Within PBEsol, a (11-20)-oriented surface of GaPd₂Sc (space group P6₃/mmc, No. 194) (10.6 Å film) is found to have a DOS near E_F (about ±0.2 eV) of 0.599 states/eV per atom.
Within r²SCAN, the (11-20) surface of In3AlP4 (space group R-3m) (9.5 Å film) is found to have a DOS near E_F (about ±0.2 eV) of 0.269 states/eV per atom.